InScSb₂S₆, two-dimensional (2D) nanosheet
functional: MS2
remark: doubtful
ionization energy: 5.8 eV

Ga₆TeSe₂S₃, two-dimensional (2D) nanosheet, uniaxial strain of +0.8% parallel to the shortest primitive vector
functional: PBEsol
remark: doubtful
ionization energy: 6.0 eV

Ga₄In₂Se₃S₃, two-dimensional (2D) nanosheet, εxx = +6%, other strain components zero, x ∥ shortest lattice vector
functional: HSE06@PBE
remark: doubtful
ionization energy: 6.3 eV

CdTeMoO₆, two-dimensional (2D) nanosheet
functional: PBEsol
ionization energy: 8.0 eV

hafnium disulphide, two-dimensional (2D) nanosheet
functional: optB88-vdW
ionization energy: 6.6 eV

W₃MoS₂Se₆, two-dimensional (2D) nanosheet, under an in-plane biaxial strain of +3%
functional: PW91
remark: doubtful
ionization energy: 5.2 eV

MoSSe, two-dimensional (2D) nanosheet
functional: PBEsol
remark: doubtful
ionization energy: 5.3 eV

indium(II) selenide, two-dimensional (2D) nanosheet, under an in-plane biaxial strain of +4.8%
functional: PBE
ionization energy: 5.8 eV

BiSbTe3, sheet
functional: PBE0@PBE
ionization energy: 5.8 eV

NiMnCl₄, two-dimensional (2D) nanosheet, at the lattice parameters of CdNiCl₄
functional: r²SCAN+rVV10
ionization energy: 6.9 eV

Li3ScGa2S6, sheet, on the lattice of Li3AlGa2S6
functional: HSE06
ionization energy: 7.8 eV

Pb₄Te₃Se, two-dimensional (2D) nanosheet
functional: r²SCAN+rVV10
remark: doubtful
ionization energy: 4.8 eV

ZrSSe, two-dimensional (2D) nanosheet
functional: HSE06
remark: doubtful
ionization energy: 6.3 eV

Bi₅SbSeTe₈, two-dimensional (2D) nanosheet
functional: PBEsol
ionization energy: 5.2 eV

Al₄TeSeS₂, two-dimensional (2D) nanosheet
functional: HSE06@PBE
remark: doubtful
ionization energy: 5.9 eV

tungsten disulphide, two-dimensional (2D) nanosheet, at the lattice parameters of WSe₂
functional: PBE
ionization energy: 5.3 eV